Calculated properties

[LDA] MnScCsI6 [P312]: computed E_gap = 1.6 eV
[HSE06+D3] HgP2 [P63/mmc], (0001) biaxial strain, ε = +3%: lattice parameter a = 3.345 Å, cell parameter along the c axis = 14.74 Å, density ρ = 6.105 g/cm^3, mean nearest-neighbour (NN) spacing = 2.627 Å, minimum distance from Hg to its nearest neighbors = 3.345 Å, first-shell Hg bond distance (max.) = 3.644 Å
[rSCAN] Zn2SeTe [Pmmn]: average DOS within approximately ±0.2 eV of the Fermi level = 0.250 states/eV per atom
[r2SCAN] BiLi2LaS4 [P2/m]: mean atomic volume = 22 Å3/atom